Compound, System, Theory, Remark, ¹⁴N isotropic hyperfine coupling constant [MHz], ¹⁴N anisotropic hyperfine constant b (A∥ = a + 2b) [MHz]
wurtzite AlN, "Be-for-Al substitution next to a Mg-for-Al substitution (Be_Al–Mg_Al), charge -1, spin 1/2, about Cs symmetry, nucleus: N with 4 Al at 1.88 to 1.90 Å, 2.92 Å from the atom with the most spin, mean of 2 alike", r2SCAN on HSE06 geometries, in a test radical the isotropic part was over 25% off the all-electron value, 2.20, 1.97